HSE06@PBE predicts that the (100) surface of CdZn2Te3 [I-4m2] (6.6 Å film) has an ionization energy of 5.61 eV.

r²SCAN+D3(BJ) predicts that I replacing Te (I_Te) (site 1 of 4) in BiSb3Se2Te4 [Cm, monoclinic] (1 in every 12 substituted) (remark: doubtful: it includes the strain energy of another functional's geometry) has a substitution energy of 0.00 eV.

DFT-PBEsol predicts that Ni replacing Cu (Ni_Cu) in Al2MnCu [P4/mmm, tetragonal] (1 in every 8 substituted) (remark: doubtful: the average over energy may be far from the value at the Fermi level itself, and can even change the other way) has a density of states within about 0.4 eV of the Fermi level of 0.478 states/eV per atom and a spin polarisation near the Fermi level of -24.34 %.

DFT-PBEsol gives a neutral Al-on-In antisite in InAlO3 [C2/m] (30-atom cell) a mean outward shift of the defect site's first shell of neighbours of -0.179 Å and a largest shift of a host atom of 0.243 Å.

DFT-r2SCAN gives neutral H at an interstitial site (H_i) in ZrTi3O8 [C222, orthorhombic] (36-atom supercell, elemental reference states) (remark: doubtful: it includes the strain energy of another functional's geometry) a formation energy of 0.37 eV.

DFT (LDA) gives the (100) surface of RhO2 [P42/mnm] (6.7 Å film) (remark: doubtful: it includes the strain energy of another functional's geometry) a surface energy of 2.06 J/m².

DFT-r2SCAN gives ferroelectric orthorhombic zirconia a calculated widest gap near the Fermi level of 4.415 eV and a calculated gap between filled and empty levels of 4.415 eV. As measured, ZrO2 (phase not stated) has a band gap of 5.8 eV (indirect).

DFT-PBEsol predicts that Ga replacing Ge (Ga_Ge) in magnesium germanium nitride [P3m1, trigonal] (1 in every 9 substituted) (remark: doubtful: the moment doesn't fit the electron count, so bands are partly filled on this k-mesh) has a net spin moment of the cell of 0.850 μB and a largest spin moment on one atom of 0.217 μB.

DFT-r2SCAN gives a sheet of MnPtSeS3 (remark: doubtful) an electron affinity of 5.52 eV.

DFT-PBEsol predicts that a neutral Ti vacancy defect (Vac_Ti) in B2 TiRu (supercell of 32 atoms, under titanium-rich conditions) has a formation energy of 4.05 eV.

rev-vdW-DF2 predicts that Sc4In2AlGaN8 [Fmm2, orthorhombic] (remark: doubtful: it includes the strain energy of another functional's geometry) has an energy of mixing from Sc2InAlN4 and Sc2InGaN4 in the Pmm2 structure of -2.014 meV/atom.

r²SCAN+rVV10 predicts that neutral O at an interstitial site (O_i) in WTaTe4 [P-6m2, hexagonal] (24-atom supercell, elemental reference states) (remark: doubtful: it includes the strain energy of another functional's geometry) has a formation energy of -2.31 eV.

DFT-PBEsol predicts that the (110) surface of LiAgTe [F-43m] (9.2 Å film) has an electron affinity of 3.20 eV.

PET-MAD-S 1.6+D3(BJ) (machine-learned potential) gives a two-dimensional crystal of Zr3Cl4F2 a highest zone-centre vibration of the computed cell of 403.3 cm⁻¹.

DFT-PBEsol predicts that body-centered cubic vanadium has a lattice constant a of 2.957 Å, a density of 6.542 g/cm³, a mean distance to the nearest neighbour of 2.561 Å and a shortest distance between two atoms of 2.561 Å. As measured, V (Im-3m) has a = 3.03 Å (bcc) and a density of 5.96 g/cm³ (cubic).

DFT-PBEsol gives a neutral N vacancy defect (Vac_N) in Al2NP [R-3m, rhombohedral] (28-atom supercell) a mean outward shift of the defect site's first shell of neighbours of -0.018 Å and a largest shift of a host atom of 0.118 Å.

DFT-r2SCAN predicts that Al replacing Si (Al_Si) (site 4 of 4) in TiSiC2 [P3m1, trigonal] (1 in every 12 substituted) has a lattice constant a of 3.192 Å, a lattice constant c of 21.38 Å, a mean distance from the doped site to its 4 nearest neighbours of 2.029 Å and a change in volume per atom of 0.757 %.

DFT (LDA) gives In2SeS [P-3m1, trigonal] an elastic constant C33 of 44.67 GPa, an elastic constant C44 of 10.98 GPa and a Poisson's ratio (Hill average) of 0.282.

DFT-PBE gives zirconium titanate(001) surface [P21, monoclinic] (t_film = 5.1 Å) an electron affinity of 1.88 eV.

DFT-r2SCAN predicts that a neutral Te-on-In antisite in In2GaTe3 [P-3m1] (24-atom cell, from the pure elements) has a formation energy of 1.27 eV.

optB88-vdW predicts that P replacing Se (P_Se) in ZrSnS2Se2 [P2/m, monoclinic] (with 25% phosphorus) (remark: doubtful) has a density of states within about 0.4 eV of the Fermi level of 0.349 states/eV per atom.

DFT-r2SCAN gives In replacing Zn (In_Zn) in Li4Zn4As3P [P-43m, cubic] (1 in every 8 substituted) a lattice constant a of 5.942 Å, a mean distance from the doped site to its 4 nearest neighbours of 2.673 Å and a change in volume per atom of 4.471 %.

PET-MAD-S 1.6 (machine-learned potential) predicts that Rb4HCl3 [P4/mmm, tetragonal] has a bulk modulus of 15 GPa.

DFT-PBE predicts that a neutral Li interstitial in NiSi3P4 [I-42m] (32-atom cell, from the pure elements) (remark: doubtful: it includes the strain energy of another functional's geometry) has a formation energy of 0.80 eV.

PET-OMAD-S (machine-learned potential) gives TiWAlSn3 [Cc, monoclinic] a bulk modulus of 104 GPa.

HSE06@PBE gives YGa2AlN4 [Cmm2, orthorhombic] (remark: doubtful: the step to a band edge, which was taken from another method's bands, may not hold here) a calculated band gap of 2.70 eV.

PET-OMAD-S (machine-learned potential) gives a neutral N vacancy defect (Vac_N) (next to 1 Hf and 5 Zr) in HfZr2N3 [I4/mmm, tetragonal] (30-atom supercell, elemental reference states) a formation energy of 3.26 eV.

r²SCAN+rVV10 gives a two-dimensional crystal of 2H-tungsten ditelluride (1-layer slab) an electron affinity of 3.75 eV.

DFT-PBE gives NaSnS2(11-20) surface [R-3m, rhombohedral] (t_film = 3.8 Å) a work function of 4.29 eV.

DFT-PBEsol predicts that α-Sr2CrO4 [I4/mmm] has a density of states within about 0.2 eV of the Fermi level of 0.393 states/eV per atom, a spin polarisation near the Fermi level of 95.25 % and a largest spin moment on one atom of 1.774 μB.

optB88-vdW gives a two-dimensional crystal of antimony telluride [R-3m, rhombohedral] (1-layer slab) an electron affinity of 4.40 eV.

DFT-PBE predicts that the (110) surface of B2 MgAu [Pm-3m] (20.8 Å film) (remark: doubtful: it includes the strain energy of another functional's geometry) has a surface energy of 0.77 J/m².